{"formula": "AlCo4Mn2Si", "sg": "No. 166", "xc": "HSE06", "calculated bandgap energy [eV]": 0.00}
{"formula": "Cd2Pb3Se5", "sg": "No. 166", "case": "+2% uniaxial strain parallel to [11-20]", "xc": "r2SCAN", "volume per atom [A^3/atom]": 26.9}
{"formula": "BGaIn2P4", "sg": "No. 121", "xc": "PET-OMAD-S (machine-learned potential)", "E_f [eV atom⁻¹]": -0.16}
{"formula": "ordered LuW0.5Mo0.5", "sg": "No. 99", "case": "biaxial ε_∥ = -3%, (100) plane", "xc": "PBEsol", "volume per atom [A^3/atom]": 19.8}
{"formula": "AlCo4GeMn2", "sg": "No. 123", "case": "+3% uniaxial strain parallel to [001]", "xc": "MVS", "density of states within about 0.2 eV of the Fermi energy [states/eV per atom]": 0.689, "degree of spin polarisation around E_F [%]": -30.70, "max. atomic spin moment m_s [μB]": 3.269}
{"formula": "Ba5SrTi4O14", "sg": "Amm2", "xc": "r2SCAN", "distance from strontium to the furthest atom in its first coordination sphere [Å]": 2.830}
{"formula": "N4Sc3Ti2", "sg": "No. 166", "xc": "PET-OMAD-S (machine-learned potential)", "bulk modulus B_0 [GPa]": 168}
{"formula": "Pd3Se4Tl2", "sg": "No. 69", "xc": "LC-ωPBE", "calculated bandgap energy [eV]": 4.11}